formula  symmetry  method  remark  energy relative to the Cmme ordering [meV atom⁻¹]
CoNiTa₄  F222, no. 22  MS-B86bl  doubtful: it includes the strain energy of another functional's geometry  -3.657